First-principles data

1. molybdenum tin sulfide Mo3SnS8 [Pmm2], -1.2% biaxial strain in the (010) plane: GFN1-xTB (tight binding) (remark: doubtful: it relaxed to a cell whose proportions differ from the given one's by over 8%) density of states within about 0.4 eV of the Fermi energy 0.176 states/eV per atom, strain energy 2.995 meV/atom, average in-plane stress (tensile positive) -2.258 GPa
2. titanium tungsten molybdenum sulfide TiW2MoS8 [P3m1]: PBE+D3(BJ) density of states within about 0.4 eV of the Fermi energy 0.134 states/eV per atom
3. Pt7NiGe4Si4 [Pm], +1.5% biaxial strain in the (001) plane: DFT (PBE) density of states within about 0.4 eV of the Fermi energy 0.287 states/eV per atom, strain energy 4.507 meV/atom, average in-plane stress (tensile positive) 3.053 GPa
4. hafnium tungsten titanium oxide HfWTi2O8 [Cmmm]: DFT (PBEsol) density of states within about 0.4 eV of the Fermi energy 0.494 states/eV per atom, spin polarisation near the Fermi level 19.84 %, maximum spin magnetic moment on a single atom 0.275 μB
5. ordered Ta0.25Nb0.75Se2 [P2/m], +0.5% biaxial strain in the (100) plane: GFN1-xTB (tight binding) density of states within about 0.4 eV of the Fermi energy 1.243 states/eV per atom, strain energy 0.494 meV/atom, average in-plane stress (tensile positive) 0.638 GPa
6. Ag5In3Sb4 [Pmm2], +1.6% biaxial strain in the (001) plane: revPBE density of states within about 0.4 eV of the Fermi energy 0.369 states/eV per atom
7. tantalum tin sulfide Ta3SnS6 [P6_3/mcm]: WC density of states within about 0.4 eV of the Fermi energy 0.258 states/eV per atom
8. ordered SnSi2.5Ge2.5C [R3m]: GFN1-xTB (tight binding) density of states within about 0.4 eV of the Fermi energy 0.149 states/eV per atom
9. lead calcium hydride PbCaH4 [Pmn2_1]: PBEsol+D3(BJ) density of states within about 0.4 eV of the Fermi energy 0.040 states/eV per atom
10. Fe-Pt compound Fe3Pt2 [P4/mmm], no spin: DFT-LDA density of states within about 0.4 eV of the Fermi energy 1.840 states/eV per atom
11. titanium molybdenum nitride TiMoN2 [C2/m], +0.8% biaxial strain in the (100) plane: DFT (PBEsol) density of states within about 0.4 eV of the Fermi energy 0.358 states/eV per atom, strain energy 2.636 meV/atom, average in-plane stress (tensile positive) 5.499 GPa
12. niobium ruthenium molybdenum carbide NbRu4MoC6 [P-6m2], +4.5% uniaxial strain along [0001]: DFT (PBEsol) density of states within about 0.4 eV of the Fermi energy 0.542 states/eV per atom, strain energy 39.06 meV/atom, uniaxial tensile stress (negative in compression) 28.16 GPa